| Compound | Space group | Case | Functional | Result |
|---|---|---|---|---|
| 4H-SiC | P6_3mc, #186 | oxygen-aluminum pair (O_i–Al_Si), 4H polytype, charge +1, Cs symmetry, local vibrational mode: the 3rd highest of 4, mainly a stretch of Si-O, in a phonon gap | r2SCAN | vibration angle of the defect's O atom with respect to the c-axis 19 deg |
| ZnO | - | aluminum-silver pair (Al_Zn–Ag_Zn), charge +1, C1 symmetry, local vibrational mode: the 7th highest of 8, in a phonon gap | r2SCAN | vibration angle of the defect's Al atom with respect to the c-axis 16 deg |
| wurtzite GaN | P63mc | As on N's site next to interstitial Be, charge +2, Cs symmetry, local vibrational mode: the 6th highest of 7, in a phonon gap | r2SCAN | vibration angle of the defect's Be atom with respect to the c-axis 41 deg |